Simulation summary

Ta5Fe (P4/mmm, No. 123) by EAM (force field) → lowest zone-center optical phonon frequency (negative if imaginary) 66.28 cm⁻¹
Al2B4As3PSb2 (Cm), -3% uniaxial strain along [010] by r²SCANh+SOC → calculated minimum direct band gap 0.952 eV
ZrPdGe (P-6m2, No. 187) by DFT (PBEsol) → calculated band gap Eg 0.0 eV
Kr (P6_3/mmc, No. 194) by SCAN → CBM effective mass 0.53 m_0 [observed: Kr (solid, Fm-3m): electron mass 0.5 m_e (from Wannier series of methyl iodide impurity, impurity absorption spectra)]
Co3IrGe4 (C2/m, No. 12) by HSE12s → density of states within about 0.2 eV of the Fermi energy 0.254 states/eV per atom
Sc6Zn6SnPb2 (C2/m, No. 12), at p = 6 GPa by DFT (PBEsol) → cell volume per atom 18 Å³/atom
Sc2RuPt (Fm-3m) by r2SCAN meta-GGA → ΔEf -1.0 eV atom⁻¹
α-O (C2/m) by HSE06+D3(BJ) → total magnetic moment per atom 1.0 Bohr magnetons per atom
Ta4Co7Ag (R-3m, No. 166) by r²SCAN+rVV10 → total magnetic moment per atom 1.0 Bohr magnetons per atom
Hf5Cd4Al (P4/mmm, No. 123), (001)-plane biaxial strain: +1% by r2SCAN meta-GGA → density of states within about 0.2 eV of the Fermi energy 0.839 states/eV per atom, mean in-plane stress (negative in compression) 0.905 GPa
Co4Ga3Al (R-3m, No. 166), at p = 6 GPa by DFT-LDA → density of states within about 0.2 eV of the Fermi energy 0.637 states/eV per atom
Mg2In3 (R-3m, No. 166) by TPSS → density of states within about 0.2 eV of the Fermi energy 0.365 states/eV per atom